Computed values

Fe3Co3Si2 (R3m) | r2SCAN | elongation of the equilibrium shape 1.003 | flatness of the equilibrium shape 1 | mean surface energy of the equilibrium shape 2.50 J/m² | formation energy of a 5 nm particle -0.168 eV per atom | sphericity of the equilibrium shape 0.94
Ca3GeSi2O9 (P-1) | HSE06 | energy of formation -2.9 eV per atom
Gd3NSe3 (Pnma) | r2SCAN | volume 24 Å³ per atom
YPd2Si (Pnma), (301) surface | r2SCAN | work function 4.0 eV